First-principles data

proton-transfer transition state of the gas-phase ligand exchange NbI5 + (CH3)2NNH2 → Nb(CH3N(CH3)NH)I4 + HI, on the singlet surface
functional: ωB97X-D3(BJ)
length of the forming H–I bond: 2.14 Å
MBO of the forming H–I bond: 0.45

gas-phase reaction Ni(acac)2 + HI → Ni(acac)I + acacH, Hacac: acetylacetone (enol), acac: acetylacetonate
functional: ωB97X-D3(BJ)
length of the reacting H–I bond in the second reactant: 1.61 Å
H-I Mayer BO (reacting bond, reactant 2): 0.99